Relaxed structures from a DFT study of these cases:
- a Ga dangling bond (backed by three N) with added SH near the interface of SiO2 on the polar faces of GaN
- a Ga dangling bond (backed by three N) near the interface of SiO2 on the polar faces of GaN

They can include metastable forms and reference structures, such as a clean host or a free molecule. Learned potentials proposed many of the starting structures, and made any amorphous part.

A periodic cell (Ga79H6N75O73SSi33, charge +1, net moment 1 μB), relaxed in HSE06:
267
Lattice="11.4786 0 0 -0.4415 11.4701 0 0.483 -0.349 25.1699" pbc="T T T"
N 8.449 7.228 0.516
N 2.29 8.869 0.453
N 4.582 11.131 0.612
N 9.367 4.207 0.713
N 3.21 5.756 0.726
N 0.106 6.502 0.729
N 5.401 8.031 0.698
N 6.234 4.903 0.755
N 10.698 9.585 0.836
N 7.708 10.366 0.85
N 1.877 0.48 0.861
N 10.299 1.211 0.917
N 7.18 1.946 0.905
N 0.996 3.493 0.86
N 4.094 2.745 0.974
Ga 4.061 9.367 1.221
Ga 3.708 0.905 1.348
Ga 7.998 5.457 1.265
Ga 1.867 7.082 1.27
Ga 10.241 7.758 1.256
Ga 7.186 8.565 1.327
Ga 1.015 10.111 1.324
Ga 6.746 0.132 1.38
Ga 8.96 2.454 1.434
Ga 2.749 4.019 1.441
Ga 11.108 4.762 1.367
Ga 4.983 6.224 1.375
Ga 0.55 1.727 1.498
Ga 5.864 3.208 1.526
Ga 9.44 10.91 1.491
N 4.072 9.339 3.227
N 6.732 0.144 3.344
N 3.664 0.915 3.333
N 11.127 4.75 3.328
N 8.037 5.523 3.261
N 4.964 6.28 3.32
N 1.878 7.069 3.257
N 10.232 7.799 3.251
N 7.169 8.558 3.284
N 1.004 10.092 3.29
N 0.566 1.704 3.421
N 8.93 2.464 3.389
N 5.849 3.217 3.442
N 2.749 4.005 3.377
N 9.398 10.868 3.418
Ga 0.1 6.549 3.901
Ga 8.487 7.286 3.932
Ga 5.392 8.072 3.919
Ga 2.33 8.835 3.929
Ga 10.722 9.564 3.94
Ga 1.897 0.404 3.95
Ga 10.268 1.196 4.005
Ga 7.169 1.924 3.999
Ga 4.065 2.705 3.996
Ga 0.981 3.501 3.991
Ga 9.353 4.266 3.953
Ga 6.293 5.022 3.975
Ga 3.195 5.797 3.95
Ga 7.613 10.339 3.958
Ga 4.525 11.102 3.953
N 1.88 0.408 5.907
N 7.147 1.939 5.939
N 0.978 3.49 5.928
N 9.347 4.271 5.909
N 6.275 5.029 5.93
N 3.201 5.792 5.906
N 0.101 6.549 5.886
N 8.482 7.304 5.906
N 5.398 8.07 5.901
N 2.329 8.842 5.901
N 10.723 9.581 5.903
N 7.606 10.348 5.919
N 4.522 11.111 5.925
N 10.262 1.191 5.954
N 4.058 2.72 5.952
Ga 3.634 0.921 6.541
Ga 0.572 1.693 6.534
Ga 8.913 2.475 6.512
Ga 5.837 3.24 6.548
Ga 2.733 4.019 6.546
Ga 11.123 4.756 6.514
Ga 1.875 7.057 6.514
Ga 10.246 7.816 6.528
Ga 1.001 10.11 6.54
Ga 9.383 10.852 6.511
Ga 6.73 0.155 6.556
Ga 8.026 5.532 6.571
Ga 4.956 6.294 6.572
Ga 7.158 8.575 6.552
Ga 4.089 9.335 6.564
N 8.891 2.477 8.441
N 6.738 0.164 8.521
N 3.631 0.933 8.5
N 0.583 1.683 8.491
N 5.827 3.253 8.504
N 2.706 4.037 8.495
N 11.116 4.736 8.465
N 8.001 5.533 8.541
N 1.878 7.06 8.468
N 10.232 7.832 8.512
N 7.155 8.586 8.527
N 1.008 10.128 8.519
N 9.394 10.85 8.465
N 4.952 6.292 8.554
N 4.095 9.338 8.556
Ga 10.242 1.209 8.979
Ga 0.106 6.524 9.005
Ga 7.146 1.971 9.124
Ga 4.037 2.755 9.057
Ga 0.961 3.469 9.14
Ga 9.342 4.236 9.094
Ga 2.301 8.827 9.116
Ga 10.731 9.622 9.118
Ga 7.643 10.369 9.147
Ga 4.524 11.159 9.117
Ga 1.895 0.432 9.19
Ga 6.242 5.005 9.233
Ga 3.182 5.79 9.184
Ga 8.452 7.305 9.151
Ga 5.425 8.05 9.201
N 10.21 1.228 10.858
N 3.982 2.8 10.949
N 0.092 6.529 10.925
N 9.322 4.218 11.019
N 7.111 1.98 11.083
N 0.898 3.426 11.129
N 2.322 8.824 11.087
N 7.717 10.393 11.1
N 4.511 11.171 11.112
N 1.93 0.448 11.245
N 3.16 5.806 11.155
N 8.46 7.309 11.164
N 5.441 8.075 11.233
N 10.792 9.6 11.166
N 6.204 4.991 11.259
Ga 10.263 7.796 11.398
Ga 4.088 9.367 11.466
Ga 0.423 1.595 11.648
Ga 11.072 4.761 11.59
Ga 9.504 10.97 11.633
Ga 6.777 0.185 11.699
Ga 3.739 1.084 11.723
Ga 8.906 2.44 11.661
Ga 5.713 3.147 11.729
Ga 1.808 7.047 11.678
Ga 2.673 3.993 11.782
Ga 8.025 5.465 11.753
Ga 7.222 8.662 11.884
Ga 1.089 10.121 11.901
Ga 4.9 6.289 11.961
O 11.011 0.328 13.118
O 4.881 2.079 13.209
H 2.629 3.927 13.313
O 10.994 5.311 13.338
O 9.066 2.036 13.426
O 6.686 -0.089 13.451
O 8.34 5.236 13.503
O 1.636 9.883 13.62
O 7.365 8.979 13.668
O 4.809 6.325 13.793
S 0.832 7.228 13.785
Si 9.913 0.927 14.227
Si 9.702 5.313 14.325
Si 7.108 10.41 14.391
H 1.495 6.249 14.469
O 8.565 11.125 14.679
Si 4.971 2.432 14.819
O 6.118 3.593 14.913
O 3.21 8.059 14.862
Si 2.467 9.517 14.947
O 3.648 10.612 14.999
Si 3.998 6.657 15.142
O 9.729 6.675 15.23
O 3.508 2.947 15.296
O 9.911 4.079 15.313
O 2.807 5.508 15.334
O 10.716 1.587 15.463
O 6.192 10.311 15.735
O 5.405 1.217 15.773
O 0.949 3.558 15.765
Si 2.492 4.015 15.953
O 7.471 5.729 16.031
Si 4.803 11.095 16.027
Si 10.903 3.08 16.077
Si 6.843 4.223 16.226
O 1.568 9.519 16.269
Si 8.639 6.826 16.418
O 4.84 6.753 16.544
O 8.312 8.409 16.632
O 7.888 3.164 16.841
O 10.556 9.821 16.87
O 5.656 4.412 17.314
O 2.717 4.11 17.515
Si 0.553 9.555 17.51
Si 9.082 9.558 17.503
O 4.28 10.78 17.516
O 10.391 3.1 17.624
O 8.16 10.873 17.721
Si 5.34 5.902 17.872
O 9.209 6.352 17.856
Si 8.838 3.075 18.161
O 0.603 8.138 18.311
O 0.986 10.769 18.502
O 6.69 6.379 18.669
Si 2.819 4.846 18.932
O 4.131 5.805 18.932
Si 8.043 0.194 19.047
O 8.566 1.711 18.952
O 9.439 9.096 19.017
Si 4.909 -0.233 19.062
Si 8.217 5.902 19.064
O 6.459 0.154 19.192
O 8.419 4.293 19.154
O 1.521 5.769 19.186
O 4.053 1.12 19.315
Si 1.041 7.254 19.607
O 2.958 3.622 19.946
Si 1.232 -0.168 20.031
O 4.035 9.994 20.025
O 1.686 1.367 20.258
Si 3.163 2.067 20.294
O 2.304 7.99 20.282
O 8.662 6.587 20.445
Si 9.498 10.024 20.355
O 8.178 10.937 20.376
O 10.723 11.071 20.408
O 11.284 7.05 20.651
Si 2.879 9.338 20.964
O 1.682 10.419 21.038
Si 9.829 7.308 21.305
O 9.602 8.899 21.487
O 3.955 2.186 21.689
O 5.353 0.05 22.349
O 3.244 8.933 22.497
Si 4.83 1.48 22.826
O 9.666 6.73 22.834
O 5.741 8.964 23.418
O 4.923 4.497 23.51
O 1.12 7.655 23.532
O 9.774 2.243 23.634
O 6.031 2.254 23.595
O 11.065 4.593 23.563
O 2.33 5.057 23.57
O 8.36 4.426 23.651
O 6.977 6.577 23.666
O 7.784 -0.24 23.826
O 1.117 1.197 23.753
O 4.276 6.926 23.819
O 8.337 8.646 23.817
Si 2.283 8.709 23.801
Ga 5.602 10.701 23.785
O 9.907 10.666 23.845
Ga 0.764 5.904 23.936
Si 8.532 7.06 23.94
O 1.638 10.208 23.888
O 3.697 1.032 23.967
Ga 6.6 4.018 23.969
Ga 10.849 0.907 24.108
Si 9.787 3.781 24.057
Si 3.777 5.399 24.097
Si 5.737 7.567 24.097
Si 8.442 10.175 24.25
Si 2.307 0.286 24.272
H 1.489 3.091 25.008
H 11.128 9.358 24.991
H 7.632 1.566 25.051
H 4.659 2.419 25.13

A periodic cell (Ga79H6N75O73SSi33, charge +1, net moment 1 μB), relaxed in HSE06:
267
Lattice="11.4786 0 0 -0.4415 11.4701 0 0.483 -0.349 25.1699" pbc="T T T"
N 8.451 7.212 0.518
N 2.296 8.854 0.45
N 4.585 11.117 0.617
N 9.371 4.191 0.711
N 3.214 5.739 0.725
N 0.111 6.487 0.727
N 5.403 8.015 0.699
N 6.238 4.886 0.755
N 10.701 9.569 0.836
N 1.879 0.463 0.86
N 10.302 1.195 0.917
N 7.185 1.93 0.91
N 0.999 3.474 0.86
N 7.711 10.355 0.858
N 4.097 2.727 0.977
Ga 4.064 9.352 1.223
Ga 8.002 5.439 1.265
Ga 1.872 7.067 1.268
Ga 10.245 7.741 1.256
Ga 7.188 8.551 1.328
Ga 1.019 10.093 1.321
Ga 6.748 0.117 1.389
Ga 3.708 0.887 1.355
Ga 8.964 2.438 1.438
Ga 2.752 4.002 1.44
Ga 11.112 4.746 1.366
Ga 4.987 6.207 1.375
Ga 0.553 1.708 1.502
Ga 5.866 3.191 1.528
Ga 9.445 10.895 1.495
N 4.074 9.32 3.228
N 3.663 0.894 3.339
N 11.13 4.729 3.328
N 8.041 5.5 3.26
N 4.968 6.26 3.319
N 1.882 7.05 3.257
N 10.235 7.779 3.25
N 7.172 8.539 3.284
N 1.007 10.073 3.288
N 6.734 0.123 3.351
N 0.568 1.682 3.425
N 8.934 2.442 3.393
N 5.85 3.195 3.444
N 2.75 3.983 3.376
N 9.402 10.848 3.421
Ga 3.198 5.775 3.947
Ga 0.104 6.527 3.901
Ga 8.489 7.265 3.93
Ga 5.395 8.053 3.919
Ga 2.332 8.818 3.929
Ga 10.726 9.544 3.941
Ga 1.896 0.38 3.96
Ga 10.271 1.174 4.015
Ga 7.172 1.904 4.003
Ga 4.065 2.683 3.999
Ga 0.983 3.478 3.994
Ga 9.357 4.244 3.955
Ga 6.296 5.001 3.974
Ga 7.618 10.319 3.963
Ga 4.526 11.082 3.957
N 1.876 0.381 5.92
N 7.15 1.915 5.943
N 0.978 3.463 5.931
N 9.348 4.245 5.911
N 6.278 5.003 5.927
N 3.205 5.764 5.901
N 0.106 6.523 5.885
N 8.482 7.278 5.899
N 5.4 8.05 5.899
N 2.329 8.825 5.9
N 10.727 9.557 5.901
N 7.613 10.324 5.923
N 4.523 11.088 5.929
N 10.266 1.164 5.967
N 4.055 2.694 5.955
Ga 3.631 0.894 6.548
Ga 8.915 2.449 6.519
Ga 5.836 3.215 6.545
Ga 2.731 3.994 6.549
Ga 11.124 4.728 6.515
Ga 1.885 7.037 6.501
Ga 10.246 7.792 6.522
Ga 9.392 10.82 6.527
Ga 6.733 0.129 6.556
Ga 0.574 1.67 6.55
Ga 8.028 5.508 6.57
Ga 4.96 6.271 6.563
Ga 7.163 8.549 6.552
Ga 4.09 9.311 6.567
Ga 0.996 10.082 6.559
N 8.893 2.445 8.45
N 1.901 7.041 8.447
N 6.738 0.134 8.519
N 3.622 0.9 8.508
N 0.584 1.662 8.514
N 5.818 3.223 8.5
N 2.697 4.009 8.501
N 11.113 4.707 8.469
N 8 5.504 8.539
N 4.959 6.269 8.539
N 10.232 7.798 8.491
N 7.165 8.557 8.522
N 0.995 10.091 8.547
N 9.408 10.808 8.483
N 4.097 9.312 8.559
Ga 10.243 1.171 8.992
Ga 0.122 6.511 8.963
Ga 7.14 1.942 9.117
Ga 4.028 2.724 9.058
Ga 9.334 4.211 9.093
Ga 2.306 8.799 9.125
Ga 7.647 10.339 9.146
Ga 4.525 11.132 9.115
Ga 1.886 0.396 9.211
Ga 0.954 3.45 9.162
Ga 6.237 4.977 9.221
Ga 3.194 5.765 9.169
Ga 8.467 7.278 9.16
Ga 5.436 8.024 9.193
Ga 10.724 9.554 9.173
N 0.162 6.513 10.85
N 10.208 1.183 10.87
N 3.96 2.763 10.951
N 9.306 4.195 11.032
N 7.098 1.951 11.071
N 3.191 5.772 11.131
N 8.456 7.265 11.148
N 2.335 8.796 11.111
N 7.717 10.366 11.096
N 4.508 11.145 11.11
N 0.871 3.424 11.193
N 6.18 4.952 11.239
N 5.457 8.052 11.22
N 10.774 9.496 11.238
N 1.912 0.408 11.278
Ga 11.046 4.804 11.54
Ga 4.107 9.339 11.461
Ga 8.894 2.404 11.643
Ga 1.841 7.004 11.646
Ga 10.275 7.632 11.556
Ga 9.508 10.914 11.648
Ga 6.778 0.156 11.69
Ga 3.729 1.047 11.727
Ga 0.407 1.567 11.685
Ga 5.699 3.115 11.718
Ga 7.983 5.44 11.743
Ga 2.682 3.979 11.789
Ga 7.241 8.63 11.874
Ga 1.072 10.066 11.928
Ga 4.911 6.274 11.956
O 10.529 5.98 13.008
O 10.984 0.332 13.143
O 4.872 2.057 13.207
H 2.67 3.964 13.326
O 6.673 -0.141 13.437
O 8.989 2.011 13.41
O 8.129 5.265 13.536
O 7.426 8.964 13.658
O 1.537 9.766 13.672
O 4.839 6.42 13.784
S 1.141 6.701 13.881
H 0.535 7.904 13.933
Si 9.868 0.944 14.226
Si 9.53 5.528 14.245
Si 7.111 10.382 14.386
O 8.542 11.139 14.714
Si 4.968 2.409 14.815
O 6.058 3.625 14.898
O 3.175 8.045 14.923
O 10.121 4.231 14.964
Si 2.442 9.508 14.979
O 3.615 10.615 14.992
Si 4.049 6.678 15.164
O 9.612 6.803 15.241
O 3.506 2.857 15.346
O 10.665 1.69 15.419
O 3.006 5.44 15.404
O 5.463 1.192 15.74
O 1.001 3.59 15.668
O 6.166 10.255 15.709
Si 10.927 3.211 15.924
Si 2.542 3.993 15.972
O 7.417 5.796 16.036
Si 4.803 11.079 16.006
Si 6.793 4.283 16.188
O 1.556 9.544 16.307
Si 8.547 6.917 16.449
O 4.901 6.843 16.557
O 7.909 3.259 16.73
O 8.225 8.492 16.675
O 10.531 9.832 16.855
O 5.634 4.451 17.306
O 10.374 3.324 17.454
Si 0.519 9.572 17.527
Si 9.056 9.623 17.507
O 4.298 10.802 17.51
O 2.627 4.06 17.555
O 8.147 10.945 17.695
Si 5.323 5.944 17.873
O 9.163 6.434 17.86
Si 8.854 3.173 18.055
O 0.567 8.147 18.311
O 0.932 10.786 18.526
O 6.659 6.407 18.702
O 8.626 1.791 18.832
Si 2.783 4.854 18.939
O 4.083 5.83 18.889
Si 4.927 -0.188 19.05
Si 8.056 0.293 19.008
O 9.427 9.181 19.023
O 8.407 4.337 19.097
Si 8.193 5.944 19.07
O 6.469 0.26 19.167
O 1.497 5.79 19.22
O 4.042 1.148 19.3
Si 1.03 7.287 19.614
O 2.973 3.657 19.982
O 4.069 10.032 20.018
Si 1.231 -0.138 20.056
O 2.303 8.044 20.249
O 1.68 1.403 20.255
Si 3.164 2.091 20.296
O 8.195 11.059 20.349
Si 9.479 10.09 20.372
O 8.657 6.605 20.453
O 10.737 11.092 20.487
O 11.273 7.124 20.667
Si 2.905 9.372 20.951
O 1.726 10.472 21.041
Si 9.809 7.352 21.312
O 9.525 8.938 21.485
O 3.963 2.176 21.689
O 5.36 0.04 22.354
O 3.254 8.931 22.479
Si 4.834 1.47 22.827
O 9.666 6.751 22.833
O 5.735 8.954 23.422
O 4.931 4.491 23.506
O 1.14 7.638 23.521
O 6.034 2.244 23.598
O 9.782 2.233 23.629
O 8.364 4.418 23.649
O 11.061 4.593 23.557
O 2.334 5.036 23.571
O 1.119 1.178 23.75
O 6.976 6.565 23.665
O 7.786 -0.25 23.831
O 4.271 6.916 23.818
O 8.322 8.635 23.835
Si 2.299 8.695 23.789
Ga 5.603 10.691 23.793
O 9.906 10.651 23.849
Ga 0.771 5.891 23.934
Si 8.529 7.05 23.945
O 1.649 10.192 23.884
O 3.699 1.021 23.966
Ga 6.604 4.007 23.971
Ga 10.851 0.893 24.109
Si 9.791 3.771 24.055
Si 3.78 5.385 24.096
Si 5.736 7.555 24.098
Si 2.311 0.27 24.27
Si 8.442 10.165 24.259
H 1.492 3.071 25.008
H 11.129 9.343 24.991
H 7.636 1.547 25.055
H 4.662 2.397 25.133

A periodic cell (Ga79H6N75O73SSi33), relaxed in HSE06:
267
Lattice="11.4786 0 0 -0.4415 11.4701 0 0.483 -0.349 25.1699" pbc="T T T"
N 8.458 7.232 0.509
N 2.296 8.873 0.455
N 4.589 11.135 0.615
N 9.373 4.211 0.712
N 3.218 5.759 0.729
N 0.114 6.504 0.732
N 5.408 8.034 0.701
N 6.241 4.907 0.755
N 10.706 9.59 0.835
N 7.715 10.369 0.843
N 1.884 0.484 0.862
N 10.305 1.215 0.917
N 7.187 1.949 0.907
N 1.004 3.496 0.861
N 4.104 2.749 0.976
Ga 4.069 9.371 1.23
Ga 8.006 5.463 1.269
Ga 1.874 7.085 1.277
Ga 10.249 7.762 1.26
Ga 7.195 8.568 1.331
Ga 1.022 10.114 1.331
Ga 6.755 0.134 1.387
Ga 3.716 0.909 1.356
Ga 8.966 2.459 1.44
Ga 2.757 4.022 1.447
Ga 11.114 4.765 1.373
Ga 4.991 6.227 1.385
Ga 0.556 1.731 1.502
Ga 5.872 3.213 1.535
Ga 9.445 10.913 1.494
N 10.239 7.804 3.248
N 4.082 9.343 3.23
N 6.742 0.147 3.346
N 3.674 0.921 3.335
N 11.134 4.754 3.328
N 8.044 5.529 3.261
N 4.974 6.285 3.325
N 1.888 7.074 3.257
N 7.178 8.563 3.284
N 1.014 10.096 3.29
N 0.574 1.708 3.421
N 8.937 2.469 3.39
N 5.858 3.225 3.446
N 2.758 4.01 3.378
N 9.403 10.872 3.417
Ga 0.108 6.554 3.907
Ga 8.496 7.292 3.942
Ga 5.405 8.076 3.935
Ga 2.34 8.839 3.938
Ga 10.729 9.569 3.946
Ga 1.906 0.408 3.958
Ga 10.275 1.2 4.012
Ga 7.177 1.928 4.009
Ga 4.075 2.711 4.007
Ga 0.99 3.506 3.997
Ga 9.359 4.273 3.963
Ga 6.303 5.03 3.992
Ga 3.204 5.803 3.961
Ga 7.622 10.341 3.973
Ga 4.535 11.107 3.962
N 1.892 0.415 5.905
N 7.154 1.943 5.943
N 0.989 3.497 5.926
N 9.349 4.28 5.911
N 6.287 5.039 5.943
N 3.211 5.8 5.909
N 0.111 6.555 5.878
N 8.492 7.312 5.904
N 5.415 8.076 5.912
N 2.341 8.847 5.901
N 10.733 9.588 5.897
N 7.615 10.348 5.928
N 4.534 11.117 5.926
N 10.269 1.195 5.952
N 4.069 2.73 5.956
Ga 0.58 1.699 6.537
Ga 8.92 2.482 6.52
Ga 11.131 4.763 6.517
Ga 1.88 7.062 6.526
Ga 10.257 7.822 6.54
Ga 1.009 10.115 6.548
Ga 9.395 10.854 6.527
Ga 6.741 0.159 6.572
Ga 3.646 0.928 6.551
Ga 5.849 3.249 6.563
Ga 2.743 4.029 6.56
Ga 8.038 5.55 6.598
Ga 4.962 6.302 6.595
Ga 7.177 8.574 6.586
Ga 4.102 9.341 6.575
N 8.896 2.48 8.441
N 6.749 0.17 8.531
N 3.647 0.945 8.501
N 0.589 1.69 8.48
N 5.841 3.265 8.513
N 2.717 4.052 8.503
N 11.12 4.735 8.451
N 1.879 7.067 8.468
N 10.25 7.838 8.494
N 1.018 10.136 8.509
N 9.407 10.851 8.47
N 8.017 5.561 8.564
N 4.951 6.303 8.572
N 7.185 8.58 8.559
N 4.115 9.347 8.552
Ga 10.251 1.212 8.984
Ga 0.098 6.527 9.031
Ga 7.155 1.979 9.142
Ga 4.048 2.769 9.071
Ga 0.966 3.475 9.137
Ga 9.348 4.243 9.096
Ga 2.314 8.835 9.112
Ga 4.534 11.165 9.134
Ga 1.904 0.44 9.186
Ga 3.173 5.811 9.218
Ga 8.518 7.324 9.237
Ga 5.442 8.06 9.225
Ga 10.745 9.607 9.152
Ga 7.658 10.373 9.165
Ga 6.254 5.023 9.25
N 10.213 1.241 10.86
N 0.086 6.486 10.914
N 3.993 2.819 10.959
N 9.316 4.216 11.01
N 7.115 1.987 11.1
N 0.91 3.42 11.108
N 2.337 8.844 11.06
N 10.813 9.625 11.136
N 7.728 10.402 11.116
N 4.523 11.181 11.123
N 1.944 0.475 11.208
N 3.132 5.843 11.194
N 8.547 7.329 11.243
N 5.454 8.089 11.25
N 6.209 5.009 11.264
Ga 4.089 9.379 11.493
Ga 0.436 1.602 11.642
Ga 11.073 4.74 11.58
Ga 9.532 10.973 11.614
Ga 6.786 0.189 11.717
Ga 3.741 1.095 11.736
Ga 8.913 2.45 11.673
Ga 5.719 3.163 11.74
Ga 1.749 7.102 11.707
Ga 10.396 7.808 11.728
Ga 2.665 4.01 11.788
Ga 8.042 5.484 11.761
Ga 7.257 8.657 11.899
Ga 1.105 10.148 11.869
Ga 4.891 6.302 11.973
O 11.062 0.353 13.109
O 4.859 2.062 13.219
H 2.615 3.892 13.313
O 9.098 2.032 13.436
O 10.969 5.005 13.392
O 6.716 -0.06 13.475
O 8.299 5.107 13.502
O 1.834 10.102 13.541
S 0.416 7.694 13.575
H 0.133 6.328 13.664
O 7.342 8.98 13.688
O 4.805 6.292 13.798
Si 9.954 0.919 14.22
Si 9.655 5.152 14.333
Si 7.138 10.423 14.397
O 8.621 11.097 14.643
Si 4.928 2.416 14.831
O 3.159 8.036 14.76
O 6.085 3.567 14.927
Si 2.509 9.526 14.885
O 3.757 10.53 15.031
Si 3.922 6.639 15.102
O 9.704 6.559 15.188
O 3.462 2.932 15.295
O 2.756 5.495 15.297
O 9.812 3.995 15.415
O 10.723 1.544 15.496
O 5.369 1.214 15.803
O 0.903 3.544 15.807
O 6.278 10.365 15.78
Si 2.449 4.03 15.93
O 7.438 5.704 16.035
Si 10.876 3.034 16.127
Si 4.853 11.085 16.056
Si 6.803 4.201 16.239
O 1.577 9.547 16.197
Si 8.642 6.776 16.388
O 4.774 6.761 16.518
O 8.362 8.374 16.604
O 7.822 3.135 16.893
O 10.581 9.815 16.869
O 5.61 4.42 17.313
O 2.704 4.118 17.495
Si 0.597 9.548 17.462
Si 9.111 9.526 17.491
O 4.32 10.753 17.54
O 10.358 3.043 17.675
O 8.194 10.847 17.738
Si 5.303 5.922 17.837
O 9.194 6.311 17.839
Si 8.799 3.055 18.191
O 0.649 8.13 18.274
O 1.041 10.75 18.473
O 6.667 6.387 18.64
Si 2.819 4.841 18.91
O 4.114 5.824 18.923
O 8.537 1.692 18.991
Si 8.187 5.895 19.047
O 9.457 9.055 19.008
Si 8.062 0.16 19.061
Si 4.491 11.204 19.082
O 6.483 0.097 19.232
O 8.384 4.286 19.175
O 1.514 5.749 19.189
O 4.088 1.095 19.332
Si 1.042 7.241 19.582
O 2.985 3.61 19.92
Si 1.262 -0.184 19.994
O 4.046 9.961 20.04
O 1.707 1.355 20.228
Si 3.183 2.058 20.279
O 2.29 7.973 20.293
Si 9.53 9.997 20.334
O 8.639 6.594 20.424
O 8.211 10.908 20.387
O 10.75 11.05 20.356
O 11.269 7.035 20.611
Si 2.878 9.318 20.966
O 1.694 10.414 21.028
Si 9.823 7.294 21.28
O 9.634 8.888 21.481
O 3.954 2.185 21.688
O 5.352 0.049 22.355
O 3.243 8.92 22.502
Si 4.832 1.483 22.824
O 9.656 6.719 22.812
O 5.747 8.968 23.424
O 4.926 4.495 23.515
O 1.116 7.662 23.54
O 9.786 2.249 23.63
O 6.037 2.255 23.589
O 8.363 4.422 23.649
O 11.068 4.601 23.563
O 2.337 5.064 23.573
O 6.983 6.582 23.666
O 7.79 -0.237 23.82
O 1.124 1.2 23.753
O 4.286 6.926 23.822
O 8.351 8.65 23.805
Si 2.284 8.711 23.808
Ga 5.607 10.706 23.792
O 9.913 10.672 23.84
Ga 0.77 5.907 23.944
Si 8.539 7.064 23.931
O 1.649 10.215 23.885
O 3.702 1.041 23.969
Ga 6.604 4.018 23.974
Ga 10.856 0.911 24.112
Si 9.793 3.785 24.059
Si 3.784 5.401 24.103
Si 5.744 7.57 24.102
Si 8.45 10.178 24.245
Si 2.314 0.291 24.275
H 1.497 3.095 25.009
H 11.136 9.363 24.991
H 7.638 1.569 25.053
H 4.667 2.422 25.132
